Cs2TiSe3 in C2/m by r2SCAN+rVV10 → net magnetization 0.00 μ_B/atom
Ni6Cu3Ga2Si in P-3m1 by DFT (r2SCAN) → net magnetization 0.00 μ_B/atom
LaB3N4 in P-62c by r2SCAN+rVV10 → net magnetization 0.00 μ_B/atom
NaY7C4 in P-6m2 by DFT (r2SCAN) (remark: the magnetic order is undecided) → net magnetization 0.02 μ_B/atom